DFT results

We ran r²SCAN on Ga3PSe3 [Pmn21, #31] and found that its d_NN(Ga–Se) is 2.34 Å and its d_NN(Ga–P) is 2.36 Å.

We ran r2SCAN+U+rVV10 on RuFe2Br8 [C2/m, #12] and found that its d_NN(Fe–Br) is 2.31 Å and its d_NN(Ru–Br) is 2.53 Å.

When TlGeVTe3 [P21/m, #11] is calculated with r2SCAN+rVV10, the d_NN(Ge–Te) is 2.65 Å, the d_NN(V–Te) is 2.65 Å and the d_NN(Tl–Ge) is 3.21 Å.

We ran r²SCAN on Sc2Ni2Zn3 [C2/m] and found that its d_NN(Ni–Zn) is 2.44 Å and its d_NN(Sc–Ni) is 2.67 Å.